Simulation summary

Formula, Symmetry, Functional, Result
HeTi₄Al₄, No. 139, r2SCAN, computed band gap 0.0 eV
PdPtSi, No. 62, r2SCAN, density 12.57 g/cm³; cohesive energy 5.56 eV/atom; states at Fermi level 0.178 per eV per atom